Simulation summary

* Mg2ZnO3 (space group P-3m1), -2% uniaxial strain along [0001]: rigid-ion Morse (force field) E(ε) − E(0) 3.201 meV per atom, σ (uniaxial, tension positive) -5.409 GPa
* indium tungsten oxide (In<sub>6</sub>WO<sub>12</sub>) (space group R-3), uniaxial strain ε = -1% along [1-100]: DFT-PBEsol E(ε) − E(0) 0.619 meV per atom, σ (uniaxial, tension positive) -1.483 GPa
* ScAlO<sub>3</sub> perovskite, uniaxial strain ε = +3% along [001]: rigid-ion Morse (force field) E(ε) − E(0) 8.709 meV per atom, σ (uniaxial, tension positive) 9.677 GPa
* silver copper oxide (AgCu<sub>3</sub>O<sub>2</sub>) (space group Cmce), uniaxial strain ε = +2% along [100]: DFT-PBE E(ε) − E(0) 0.463 meV per atom
* gallium aluminum oxide (GaAlO<sub>3</sub>) (space group R32), uniaxial strain ε = +2.4% along [0001]: PET-OMAD-S+D3(BJ) (machine-learned potential) E(ε) − E(0) 5.088 meV per atom, σ (uniaxial, tension positive) 7.583 GPa
* Bi2TeI (space group R-3m), -2.4% biaxial strain in the (0001) plane: PET-MAD-S 1.6+D3(BJ) (machine-learned potential) E(ε) − E(0) 6.435 meV per atom, average in-plane stress (tensile positive) -1.160 GPa
* ordered Cd<sub>0.5</sub>Hg<sub>0.5</sub>Te (space group P3m1), +3.6% [11-20]/[1-100] shear strain: PET-MAD-S 1.6 (machine-learned potential) E(ε) − E(0) 1.803 meV per atom, shear stress 0.430 GPa
* intermetallic La<sub>5</sub>Pb<sub>3</sub> (space group P6<sub>3</sub>/mcm), -1.2% biaxial strain parallel to (0001): PET-MAD-S 1.6 (machine-learned potential) E(ε) − E(0) 2.312 meV per atom, average in-plane stress (tensile positive) -0.906 GPa
* MgZnO2 (space group P-4m2), -1.6% biaxial strain in the (110) plane: PET-OMat-S (machine-learned potential) E(ε) − E(0) 2.301 meV per atom, average in-plane stress (tensile positive) -1.916 GPa
* CdZn<sub>3</sub>SSe<sub>3</sub> (space group R3m), uniaxial strain ε = +1% along [1-100]: Stillinger-Weber (force field) E(ε) − E(0) 0.664 meV per atom, σ (uniaxial, tension positive) 0.925 GPa
* ordered Hf<sub>0.4</sub>Zr<sub>0.6</sub>O<sub>2</sub> (space group I4/mmm), +3.6% biaxial strain parallel to (001): MACE-MPA-0 (machine-learned potential) E(ε) − E(0) 50.67 meV per atom, average in-plane stress (tensile positive) 19.12 GPa
* manganese iron bromide (MnFeBr<sub>4</sub>), ultrathin sheet, +2% in-plane uniaxial strain perpendicular to the shortest lattice vector: DFT-PBE (remark: doubtful: it includes the strain energy of another functional's geometry) E(ε) − E(0) -2.881 meV per atom